First-principles data

AgIn (P-6m2, no. 187) ((11-20) in-plane biaxial strain of +2%, no out-of-plane cell relaxation) was studied in LDA (VWN), where its calculated bandgap equals 0.00 eV.
SrZn2Ge2 (I4/mmm, no. 139) (under biaxial strain of -2% in the (001) plane) was studied in r²SCAN, where its out-of-plane strain normal to (001) equals 1.633 %.
ordered Zr0.5Ti0.5S2 (R-3m, no. 166) was studied in r²SCAN, where its N(E) within ~0.2 eV of EF equals 0.361 states/eV per atom.
ordered AlSe0.625S0.375 (P3m1, no. 156) was studied in PET-OMat-S+D3(BJ) (machine-learned potential), where its arithmetic mean of the Voigt and Reuss shear moduli equals 18.71 GPa, its polycrystalline Young's modulus (Hill) equals 46.63 GPa, its C11 equals 97.36 GPa, its C12 equals 27.87 GPa, its C13 equals 9.57 GPa and its C33 equals 32.54 GPa.
Within GGA-PBEsol, LiIn (Pm-3m, no. 221) (remark: without LO-TO splitting) is found to have a highest Γ-point phonon frequency of 307 cm⁻¹.
Within HSE06@PBE, LaBiGa2O6 (P4/mmm) is found to have a calculated min. direct gap of 4.184 eV.
Y2InN3 (P-3m1, no. 164) was studied in GGA-PBEsol, where its arithmetic mean of the Voigt and Reuss shear moduli equals 95.69 GPa, its polycrystalline Young's modulus (Hill) equals 242.2 GPa, its C11 equals 328.1 GPa, its C12 equals 105.8 GPa and its C13 equals 92.54 GPa.
Within r²SCAN, TaNbSi2 (R-3m) is found to have a N(E) within ~0.2 eV of EF of 0.580 states/eV per atom and a mean Fermi speed of 5.233 10⁵ m/s.
Within GFN1-xTB (tight binding), B4N3P (Pmm2) (+1.2% uniaxial strain along [010]) is found to have a mean atomic volume of 7.4 Å3/atom.
Ag3Cu3Sn2 (Pm, no. 6) ([100] axis strained uniaxially by +3%) was studied in r²SCAN (remark: doubtful: the k-mesh, or the interpolation on it, may be too coarse), where its N(E) within ~0.2 eV of EF equals 0.259 states/eV per atom.
Within HSE06@PBE, Cs6OCl4 (R-3c, no. 167) (under biaxial strain of +1% in the (0001) plane) is found to have a calculated min. direct gap of 3.303 eV.
NiAs-type NiTe (P63/mmc) (-1% uniaxial strain along [0001]) was studied in LDA, where its calculated bandgap equals 0.00 eV.